Calculated properties

| Compound | Space group | System | Theory | Remark | Result |
|---|---|---|---|---|---|
| monoclinic HfO2 | P21/c | Ca on Hf's site next to Nb on Hf's site, charge 0, spin 1/2, about C1 symmetry | DD-PBE0 on HSE06 geometries | this charge is never the stable one | sum of Ca atomic spin populations 0.00 electrons; sum of Hf atomic spin populations -0.03 electrons; sum of Nb atomic spin populations 0.00 electrons; sum of O atomic spin populations 1.03 electrons |
| cubic Y2O3 | No. 206 | nitrogen-calcium pair (N_O–Ca_Y), charge -1, spin 1/2, on the Y site with 6 O at a mean 2.28 Å, about C1 symmetry | DD-PBE0 on HSE06 geometries | - | sum of Ca atomic spin populations 0.03 electrons; sum of N atomic spin populations 0.88 electrons; sum of O atomic spin populations 0.09 electrons; sum of Y atomic spin populations -0.01 electrons |